First-principles data

[one-shot HSE06 on r2SCAN+rVV10 orbitals and geometries] freestanding (100)-oriented film of θ-phase Al2O3 (C2/m, 3 cation layers thick), Miller indices referred to a 11.8 × 2.9 × 5.6 Å cell, clean surface (remark: this method missed its lab check; the k-mesh can miss a band edge): ionization energy from the bulk VBM at the surface with the higher vacuum level = 10.50 eV, bulk-referenced IP of the surface with the lower vacuum energy = 7.86 eV
[LAK on r2SCAN geometries] a-In–Ga–Zn–O with cation ratio In:Ga:Zn = 4:2:3, O atom (of a hydroxyl; neighbours Zn at 2.12 Å (which has 4 O), In at 2.22 Å (6 O), In at 2.38 Å (4 O); H at 0.975 Å; 0.98 Å from the defect) at interstitial H (charge -1; as a hydroxyl; nearest metals Zn at 2.7 Å, Ga at 2.7 Å, Zn at 2.7 Å, In at 2.8 Å and In at 3.0 Å) (remark: such values missed their lab check; a learned potential made the glass; metals trap two of the electrons, and in HSE06 such forms are almost never as stable as charge +1; includes a lasting rearrangement of the glass): ¹⁷O quadrupolar coupling constant C_Q = -5.74 MHz, EFG asymmetry parameter η = 0.55
[ωB97M-V with measured sublimation enthalpies and rev-vdW-DF2's formation energy of the solid] reaction 21 AlH3(N(CH3)3)(g) + 2 RhF6(g) → Rh2Al9(s) + 12 AlF(g) + 21 N(CH3)3(g) + 63/2 H2(g) (remark: this method missed its lab check): reaction enthalpy at 298 K = -23.24 eV
[HISS] wurtzite AlN (space group P63mc), C on N's site, net spin 1 μB at charge +4 and 0 μB at charge +3 (remark: it has rearranged away from the named sites; one charge is never the lowest (negative U); an unsure charge correction; such barriers missed their lab check, and real ones can be far lower): classical h⁺ capture barrier (CCD curve crossing, q_initial = +3) = 0.05 eV, Marcus barrier for hole capture in charge state +3 = 0.04 eV
[HSE06-D3(BJ)//r2SCAN+rVV10] β-Si3N4(0001) surface terminated with 6.0 OH nm⁻² and 6.0 NH nm⁻², reaction N-H* + Ru(dmpd)2 → N-Ru(dmpd)* + Hdmpd (Ru(dmpd)2 = bis(2,4-dimethylpentadienyl)ruthenium), slab cell with a surface area of 1.50 nm² (remark: not checked against measurements; the slab has a lower form): adsorbed-product state energy with respect to the isolated reactants = 0.12 eV, energy of the separated products relative to the separated reactants = 0.80 eV, energy of desorption of the volatile product = 0.67 eV
[vdW-DF2] BuOH adsorbed on bare Cu(111), coverage 1.14 per nm², intact (remark: the same calculation in r2SCAN+rVV10 missed its lab check): adsorption energy, defined as E(adsorbate/surface) − E(surface) − E(free adsorbate) = -0.53 eV
[r2SCAN+rVV10] single In atom on free-standing ML 1T-PtSe2 with a top-bottom Se vacancy pair at the shortest possible separation, at the global energy minimum: normal distance to the central plane of the 2D layer = 1.30 Å, QTAIM charge of In = 0.83 e, m_Hirshfeld(In) = 0.10 μB, total spin magnetic moment = 1 μB, shortest indium–platinum distance = 2.56 Å
[LAK on r2SCAN geometries] a-In–Ga–Zn–O with cation ratio In:Ga:Zn = 1:1:4, Zn atom (bonded to 4 O; 2.54 Å from the defect) at an O vacancy (charge +2; the missing O was bonded to 1 In and 3 Zn; nearest metals Zn at 1.9 Å, Zn at 2.1 Å, In at 2.2 Å, Zn at 2.5 Å and Zn at 3.6 Å) (remark: such values missed their lab check; a learned potential made the glass): ⁶⁷Zn C_Q = 29.2 MHz
[transition-state theory on r2SCAN+rVV10 (no better than guessing on published processes)] bare Cu(111) versus hydroxylated monoclinic ZrO2(-111), with 4.5 bridging OH per nm², initial uptake of tetrakis(dimethylamido)zirconium after the inhibitor bis(dimethylamino)dimethylsilane (100 Pa; a full layer wherever it stays), precursor at 10 Pa (remark: this method missed its lab check on sticking probabilities; first steps on ideal surfaces, not a film's selectivity; this approach missed its lab check on selectivity; uptake on Cu(111) may be too high; uptake on ZrO2 may be too low): log10(R_Cu(111)/R_ZrO2) for uptake at 150 °C = 51.8, log10(R_Cu(111)/R_ZrO2) for uptake at 250 °C = 44.3
[r2SCAN meta-GGA] V_O filled by one H in low-density amorphous InGaZnO4 (mass density 5.53 g/cm³), H bound to Ga/Zn at 1.62/1.72 Å, q = -1, no O closer to H than the one at 2.67 Å (remark: a learned potential made the glass; this method's wavenumbers just missed their lab check): highest H vibrational frequency in the harmonic approximation = 1766 cm⁻¹, Bader atomic charge of H = -0.47 e
[HSE06 hybrid DFT] wurtzite zinc oxide, N substitutional on O, charge state -1: N–Zn interatomic distance (3 closest Zn neighbours) = 1.91 Å, stretching force constant between nitrogen and each of its 3 nearest zinc atoms = 10.6 eV/Å², N–Zn distance (4th nearest Zn atom) = 1.92 Å, N–Zn stretching force constant for the 4th nearest Zn atom = 10.0 eV/Å²
[r2SCAN on HSE06 geometries] diamond cubic silicon, S at a substitutional site, charge +1, spin 1/2, about C3v symmetry, nucleus: Si with 3 Si at 2.35 Å and 1 S at 2.45 Å, with the most spin, mean of 3 alike: spin-up minus spin-down electron count in the atom's Voronoi cell = 0.119 electrons
[rev-vdW-DF2//r2SCAN+rVV10] bare Ru(0001), reaction Co(C5H5)(CO)* → Co(C5H5)* + CO* (further dissociation; following CoCp(CO)2 → Co(C5H5)(CO)* + CO*; the grafted Co is bonded to three Ru of the surface), 1.01 nm² cell (remark: not checked against measurements; a structure isn't fully relaxed; its electronic state is in doubt): energy barrier = 0.39 eV, backward reaction barrier = 0.17 eV
[harmonic transition-state theory on RPBE//rev-vdW-DF2] the reaction HCl* → Cl* + H* on Al-terminated θ-CuAl2(001) precovered with 9.6 Cl per nm², 1.46 nm² cell (remark: the surface itself rearranges; an adsorbed state may be short-lived; the layer has a lower arrangement that the search missed; may include a further rebuilding of the surface): base-10 logarithm of the per-site reverse rate constant in s⁻¹ at 300 °C and unit coverages = 0.2
[HSE06 on r2SCAN geometries] a-In–Ga–Zn–O with cation ratio In:Ga:Zn = 1:3:2, O atom (neighbours Ga at 1.84 Å (which has 4 O), Ga at 2.05 Å (6 O), In at 2.16 Å (5 O); 3.23 Å from the defect) at an O vacancy (charge +1; the missing O was bonded to 1 In and 2 Zn; nearest metals In at 2.0 Å, Zn at 2.0 Å, Zn at 2.5 Å, In at 3.4 Å and In at 3.4 Å) (remark: a learned potential made the glass; this form is never the stable one in HSE06): local s spin magnetization inside the PAW sphere = 0.004 electrons, on-site p spin magnetisation within the PAW radius = 0.047 electrons
[harmonic transition-state theory on rev-vdW-DF2] reaction TiCpCl3* → Ti(cyclo[CCHCHCHCH])Cl3* + H* on Si-terminated TiSi(210) (axes b < c < a) (remark: this method missed its lab check on barriers; the barrier may be too low, as DFT didn't follow the whole path): 200 °C forward rate constant, log10(k/s⁻¹) = 2.3, 300 °C forward rate constant, log10(k/s⁻¹) = 4.2, 400 °C forward rate constant, log10(k/s⁻¹) = 5.5, log10 of the reaction probability per gas-surface collision at 300 °C = 0.0
[transition-state theory on rev-vdW-DF2//r2SCAN+rVV10] amorphous TiO2 with 4.1 OH/nm², reaction O-H* + Ru(tmm)(CO)3 → O-Ru(CO)3(tmm·H)* (Ru(tmm)(CO)3 = tricarbonyl(trimethylenemethane)ruthenium) at a full inhibitor layer of acetic acid (bound by AcOH + OH* → C2H3O2* + H2O; 4.1 per nm²), less one molecule per cell,, 1.46 nm² slab cell, gas phase at 10 Pa (remark: not checked against measurements; one patch of a glass that a learned potential made; with estimated vibrations): Arrhenius activation energy at 250 °C, relative to the adsorbed state = 0.99 eV, log10 of the rate constant from the adsorbed state in s⁻¹ at 250 °C = 2.9, decadic logarithm of the reverse reaction rate constant, k in s⁻¹, at 250 °C = 1.8, log10 of the one-way (forward) rate per site in s⁻¹ at 250 °C, with no reverse reaction = -4.9
[transition-state theory on rev-vdW-DF2//r2SCAN+rVV10] amorphous HfO2 with 6.7 OH/nm², reaction GeH4 → GeH3* + H*, 1.19 nm² slab cell, gas phase at 10 Pa (remark: this method missed its lab check on sticking probabilities; one patch of a glass that a learned potential made; with estimated vibrations): log10 of the rate constant from the adsorbed state in s⁻¹ at 250 °C = -3.3
[rev-vdW-DF2] F substituting for one Rh atom 0.7 Å beneath the stepped Rh(211) surface, off-site relaxation of F (remark: metastable, as the impurity lies lower away from the site): F height above the topmost atoms of the clean surface = 0.15 Å, off-center displacement of F = 1.91 Å, distance between F and the closest Rh atom = 2.14 Å, Bader net atomic charge Q(F) = -0.62 e, maximum displacement of the host atoms = 0.10 Å
[r2SCAN ΔSCF] β-gallium(III) oxide (space group C2/m), C–C complex (C_O–C_O), charge +2, on the O site with 3 Ga at 1.84 to 1.94 Å, atom: C with 1 C at 1.25 Å and 1 Ga at 2.01 Å, part of the defect (remark: such values missed their lab check; less sure, as charge may have moved towards the hole): ΔEB(C 1s) relative to C_i (q = +4) = -6.94 eV, C 1s XPS shift due to final-state effects (referenced to interstitial carbon in the +4 charge state) = -0.90 eV
[ωB97M-V//ωB97X-D3(BJ)] H⁻ formation from gas-phase Ge2H4⁻ by neutral loss of GeH2GeH, parent molecule: digermene (remark: not checked against measurements): dissociation energy at 0 K = 3.55 eV
[LAK on r2SCAN geometries] a-In–Ga–Zn–O with cation ratio In:Ga:Zn = 1:4:1, O atom (bonded to 1 In, 1 Ga and 1 Zn; to 1 In, 1 Ga and 2 Zn without the defect; 2.93 Å from the defect) at an O vacancy holding one H (charge +1; as H on metal; the missing O was bonded to 3 Ga; nearest metals Ga at 1.8 Å, Ga at 2.0 Å, Ga at 2.1 Å, Ga at 2.8 Å and Ga at 3.4 Å) (remark: such values missed their lab check; a learned potential made the glass): ¹⁷O quadrupolar coupling constant C_Q = 5.09 MHz
[r2SCAN meta-GGA] 4H-SiC (P63mc) with B on 1.56% of the Si sites (7.6×10²⁰ cm⁻³), periodic array of neutral dopants, site beside 4 C (hexagonal), at the undoped r2SCAN lattice, site symmetry 3m (remark: not checked against measurements; another form is close in energy, and other methods may prefer it): eigenstrain along the c axis = -0.123 %, in-plane lattice strain (⊥ c) on relaxing the cell = -0.175 %, linear lattice strain per unit dopant concentration = -2.09 Å3, calculated ΔEg from dopant-induced strain only = -0.003 eV
[ωB97M-V/SMD//B3LYP-D4] the aqueous cleavage of the Si-Si bond of SiH2(SiH3)-SiH3 (a cluster model of silicon) by HF2⁻, 3 further explicit waters, etchant at 1 mol/L, associative path (remark: this method missed its lab check): electronic energy of the fourth transition state relative to the separated reactants (2 H transfers) = 48.2 kJ/mol, relative electronic energy of the product complex (separated reactants set to zero) = -119.2 kJ/mol
[DFT-LDA] polar orthorhombic (Pca21) Hf0.5Zr0.5O2 with Ca on 6.25% of the cation sites and Nb on 12.5% of the cation sites, stress-free, one quasi-random Hf13Zr13Nb4Ca2O64 cell, uniform polarization reversal with the polar and spacer layers swapping roles (remark: not checked against measurements): polarization switching barrier = 48.4 meV per formula unit, ΔE(reversed − initial), same dopant site occupancy = 4.8 meV per formula unit, spontaneous polarization Ps (half the switched charge along c) = 57.0 μC/cm²
[r2SCAN+rVV10] zincblende Al0.75Sc0.25N with 18.8% Ti and 6.25% charge-compensating vacancies on the cation sublattice, relaxed lattice parameters and positions (zero stress), one Al24Sc12Ti9N48 SQS, no configurational averaging: average AIM (Bader) charge of Al = 2.48 e, average AIM (Bader) charge of Sc = 1.89 e, average AIM (Bader) charge of Ti = 2.01 e, average AIM (Bader) charge of N = -2.09 e
[r2SCAN meta-GGA] a-In–Ga–Zn–O with cation ratio In:Ga:Zn = 2:1:1, nearest metal to an H on metal at interstitial H (charge -1) (remark: such values missed their lab check; a learned potential made the glass; some sites include a lasting rearrangement of the glass; most sites probably have a lower form): largest magnitude of the ⁷¹Ga quadrupole coupling constant C_Q over 7 sites where the metal is Ga = 28.9 MHz, site-to-site variation (1σ) in the magnitude of the ⁷¹Ga nuclear quadrupole coupling constant C_Q among 7 gallium sites = 9.6 MHz, size of the quadrupole coupling C_Q of ⁷¹Ga (mean over the 3 sites where it's bonded to 3 O and 1 H) = 23.6 MHz, size of the quadrupole coupling C_Q of ⁷¹Ga (mean over the 4 sites where it's bonded to 4 O and 1 H) = 10.5 MHz
[RPBE//r2SCAN+rVV10] (010) surface of NiSi (indexed in Pnma with b as the shortest axis), initially clean, following adsorption of 10.6 iodine atoms per nm², removal of one surface atom as NiI2(g), A = 1.13 nm² per surface cell (remark: not checked against measurements; a rebuilt layer, which a real surface needn't reach; an upper bound; the starting surface has a lower form): E_rem, lowest value among the sites found, any ligands sourced from the surface = 0.59 eV
[RPBE//r2SCAN+rVV10] FeCl2 bulk (space group C2/m), etch reaction FeCl2(s) + Hacac(g) → FeCl(acac)(g) + HCl(g) (remark: only r2SCAN+rVV10 has a lab check's verdict): net reaction energy per atom removed = 0.57 eV
[harmonic transition-state theory on rev-vdW-DF2] the reaction NH3* + F* → NH2* + HF* on Mo/N-terminated β-Mo2N(001) (remark: this method missed its lab check on barriers; the program warned about an electronic state; a lower minimum lies just before the saddle): log10 of the forward reaction rate per site in s⁻¹ at unit coverages and 200 °C = -0.7, log10 of the forward reaction rate per site in s⁻¹ at unit coverages and 300 °C = 1.5, log10 of the forward reaction rate per site in s⁻¹ at unit coverages and 400 °C = 3.1
[r2SCAN meta-GGA] copper interstitial in amorphous MgSiO3, net charge 0, mean of the cells (remark: not checked against measurements; a learned potential made the glass): migration barrier over 10 Å from the lowest-energy site = 1.66 eV
[TASK] N vacancy in the near-interface region of Si3N4 on polar-face GaN, 1.4 Å into GaN from interface 1, Ga-face GaN (0001) / Si3N4, 4-fold Ga coordination (remark: one site in one model; shallow levels aren't counted): charge state with minimum formation energy at the GaN VBM = 1 e, q (EF at GaN CBM) = -1 e